According to HSE, interstitial O in aluminum nitride (charge -1, spin 1/2, about Cs symmetry, nucleus: Al with 5 N at 1.92 to 2.05 Å, 2.05 Å from the atom with the most spin) (remark: this charge is never the stable one; the isotropic part lacks core polarization) has a ²⁷Al isotropic hyperfine coupling constant of -17.2 MHz and an axial part b of the aluminum-27 hyperfine interaction (A∥ = A_iso + 2b) of 5.10 MHz.
At the HSE level, a P-on-Al substitution in sapphire (aluminium oxide) (charge +1, spin 1/2, about C3 symmetry, nucleus: Al with 6 O at 1.84 to 1.96 Å, 3.17 Å from the atom with the most spin, mean of 3 alike) (remark: this charge is never the stable one; the isotropic part lacks core polarization) shows a ²⁷Al isotropic hyperfine coupling constant of 3.57 MHz and an axial part b of the aluminum-27 hyperfine interaction (A∥ = A_iso + 2b) of 0.59 MHz.